B7N4P3 (space group I-4m2, no. 119) was studied in TASK, where its electron effective mass equals 0.78 m₀.

In3GaAs4 (indium gallium arsenide) (space group Amm2, no. 38) (ε_biax = +3% in the (001) plane) was studied in HSE06, where its atomic volume equals 29 Å³/atom.

Within HSE06+D3, COTe (space group R3m) (remark: doubtful: the differences between the cells may be largely numerical noise or rounding; without LO-TO splitting) is found to have a highest optical phonon frequency at Γ of 2035 cm⁻¹.

Within r²SCAN, Hf3Ge2 (hafnium germanide) (space group P4/mbm, no. 127) (strained +4.5% in shear between [001] and [110]) is found to have a DOS within ~0.2 eV of EF of 0.612 states/eV per atom, a strain energy Es of 12.94 meV per atom and a τ of 4.906 GPa.

Pb2CdSn3S6 (lead cadmium tin sulfide) (space group C2/m, no. 12) was studied in PET-OMAD-S (machine-learned potential), where its compression modulus equals 49 GPa.

Within PET-OMat-S (machine-learned potential), intermetallic TaCrAl6 (space group P4/mmm, no. 123) is found to have a polycrystalline shear modulus in the Voigt-Reuss-Hill approximation of 83.83 GPa, an E_Hill of 204.3 GPa, an elastic modulus C11 of 203.5 GPa, an elastic modulus C12 of 95.36 GPa, an elastic modulus C13 of 63.03 GPa and an elastic modulus C33 of 239.7 GPa.

SnTiBr6 (tin titanium bromide) (space group Fm-3m, no. 225) was studied in PBEsol+DMFT, where its maximum long-time d-shell magnetic moment in the paramagnetic phase equals 0.000 μ_B and its largest unscreened (instantaneous) d-shell local moment equals 1.342 μ_B.

intermetallic V3NbNi2 (space group P4/mmm, no. 123) was studied in GGA-PBEsol, where its atomic volume equals 13 Å³/atom.